r2SCAN+rVV10 run on neodymium gallium telluride NdGaTe2 (space group No. 63) finished: density = 6.16 g/cm³, energy above competing phases = 37 meV/atom, states at Fermi level = 0.10 per eV per atom
DFT-PBEsol run on AsHf15O56Y16 (space group No. 166) finished: density = 7.51 g/cm³, energy above competing phases = 60 meV/atom
DFT-r2SCAN run on tantalum telluride Ta2Te (space group No. 11) finished: density = 13.19 g/cm³, energy above competing phases = 276 meV/atom, cohesive energy = 6.06 eV/atom, states at Fermi level = 0.62 per eV per atom
DFT-r2SCAN run on ordered W0.5Mo0.5Si2 (space group No. 123) finished: density = 8.11 g/cm³, energy above competing phases = 0 meV/atom, cohesive energy = 5.77 eV/atom, states at Fermi level = 0.07 per eV per atom
DFT-r2SCAN run on lithium calcium gallium nitride LiCaGaN2 (space group No. 14) finished: density = 4.10 g/cm³, energy above competing phases = -42 meV/atom, cohesive energy = 4.08 eV/atom; vs observed: LiCaGaN2 (monoclinic): density = 4.042 g/cm³ (173 K, calculated from X-ray cell)
HSEsol run on NdIn3Al8Sb12 (space group P1) finished: density = 4.81 g/cm³, energy above competing phases = 90 meV/atom
DFT-r2SCAN run on scandium osmium boride ScOsB2 (space group No. 62) finished: density = 9.47 g/cm³, energy above competing phases = -22 meV/atom, cohesive energy = 6.87 eV/atom, states at Fermi level = 0.32 per eV per atom
DFT-r2SCAN run on manganese rhodium telluride Mn2RhTe6 (space group No. 162) finished: density = 6.77 g/cm³, energy above competing phases = 27 meV/atom, cohesive energy = 3.24 eV/atom, states at Fermi level = 0.27 per eV per atom
r2SCANh run on praseodymium yttrium tantalum nitride PrY7Ta24N48 (space group No. 8) finished: density = 10.56 g/cm³, energy above competing phases = 60 meV/atom
PBE0 run on barium strontium cadmium oxide Ba8Sr23CdO32 (space group No. 123), spin polarisation off finished: density = 5.36 g/cm³
DFT-r2SCAN run on CaSnF6 (space group R-3) finished: density = 3.31 g/cm³, energy above competing phases = -90 meV/atom, cohesive energy = 4.65 eV/atom
DFT-r2SCAN run on yttrium aluminum vanadium oxide Y8Al7VO24 (space group No. 2) finished: density = 5.37 g/cm³, energy above competing phases = 6 meV/atom, cohesive energy = 6.86 eV/atom
DFT-r2SCAN run on magnesium rhodium arsenide Mg4Rh7As6 (space group No. 229) finished: density = 7.96 g/cm³, energy above competing phases = -72 meV/atom, cohesive energy = 4.36 eV/atom, states at Fermi level = 0.33 per eV per atom
DFT-r2SCAN run on Mn6GaSnC2 (space group P4/mmm) finished: density = 6.74 g/cm³, energy above competing phases = -6 meV/atom, cohesive energy = 4.20 eV/atom, states at Fermi level = 0.43 per eV per atom
DFT-r2SCAN run on intermetallic MnFeGa2 (space group No. 123) finished: density = 7.72 g/cm³, cohesive energy = 3.55 eV/atom, states at Fermi level = 0.35 per eV per atom
optB86b-vdW run on SSb2 (space group No. 164) finished: density = 5.63 g/cm³, energy above competing phases = 46 meV/atom, states at Fermi level = 0.05 per eV per atom